[r2SCAN+rVV10] cubic Zr4Ni4Ge3Si in P-43m, #215: magnetic moment per atom = 0.0 μB/atom
[DFT-r2SCAN] rhombohedral Ta3Cu2C2 in R-3m, #166: magnetic moment per atom = 0.0 μB/atom
[DFT-r2SCAN] Sc7O6N2 in Cmcm: magnetic moment per atom = 0.0 μB/atom
[r2SCAN+U] triclinic Ca10CoCr9O38(O2) in P1, #1 (remark: the magnetic order is undecided): magnetic moment per atom = 0.0 μB/atom
[DFT-r2SCAN] trigonal Zr5Cd2B8 in P-3m1, #164: magnetic moment per atom = 0.0 μB/atom
[vdW-DF-cx] TaSiAs in P4/nmm: magnetic moment per atom = 0.0 μB/atom
[DFT-r2SCAN] cristobalite-type boron arsenate: magnetic moment per atom = 0.0 μB/atom
[DFT-PBEsol] monoclinic LiRh6In5 in C2/m, #12: magnetic moment per atom = 0.0 μB/atom
[DFT-r2SCAN] monoclinic Cs2SnS3 in C2/c, #15: magnetic moment per atom = 0.0 μB/atom
[DFT-r2SCAN] monoclinic Bi3AsO6 in C2/c, #15: magnetic moment per atom = 0.0 μB/atom
[DFT-r2SCAN] ThIrIn in P-62m: magnetic moment per atom = 0.0 μB/atom
[DFT-r2SCAN] orthorhombic Li2Tl2GeS4 in C222, #21: magnetic moment per atom = 0.0 μB/atom
[DFT-r2SCAN] orthorhombic Sc2GaTe in Cmcm, #63: magnetic moment per atom = 0.0 μB/atom
[r2SCAN+rVV10] trigonal NaSc36As32Te8 in P3m1, #156: magnetic moment per atom = 0.0 μB/atom
[DFT-HSE06] tetragonal RbAg2NbS4 in I-42m, #121: magnetic moment per atom = 0.0 μB/atom
[DFT-HSE06] Cd2GeSiP4 in I-4: magnetic moment per atom = 0.0 μB/atom
[r2SCAN+rVV10] monoclinic SrMgTe2 in P21/c, #14: magnetic moment per atom = 0.0 μB/atom
[DFT-r2SCAN] monoclinic La3Ir2O in C2/c, #15: magnetic moment per atom = 0.0 μB/atom
[r2SCAN+rVV10] CuV2O6 in Cmce: magnetic moment per atom = 0.0 μB/atom
[r2SCAN+U] betaII-lithium iron orthosilicate: magnetic moment per atom = 0.0 μB/atom
[DFT-r2SCAN] tetragonal Pa3Ge in P42/n, #86: magnetic moment per atom = 0.0 μB/atom
[DFT-r2SCAN] Ti24Ge5N21 in P-3m1: magnetic moment per atom = 0.0 μB/atom
[DFT-r2SCAN] Na3LiO2 in P-1: magnetic moment per atom = 0.0 μB/atom
[DFT-HSE06] orthorhombic MgAlAsTe in Pca21, #29: magnetic moment per atom = 0.0 μB/atom
[DFT-r2SCAN] tetragonal SrMgSbF in P4/nmm, #129: magnetic moment per atom = 0.0 μB/atom
[DFT-r2SCAN] MgPd3Te4 in P-3m1: magnetic moment per atom = 0.0 μB/atom
[DFT-r2SCAN] RhIrCu2 in P4/nmm: magnetic moment per atom = 0.0 μB/atom
[r2SCAN+U+rVV10] 3R-copper(I) gallium oxide: magnetic moment per atom = 0.0 μB/atom
[DFT-r2SCAN] orthorhombic HfGe2O6 in Pbcn, #60: magnetic moment per atom = 0.0 μB/atom
[DFT-HSE06] wolframite-type scandium orthoniobate: magnetic moment per atom = 0.0 μB/atom
[DFT-r2SCAN] CsCaDySe3 in P21/c (remark: 4f moments left out): magnetic moment per atom = 0.0 μB/atom
[r2SCAN+rVV10] tetragonal Ti3Pt4Sb4 in I-42m, #121: magnetic moment per atom = 0.0 μB/atom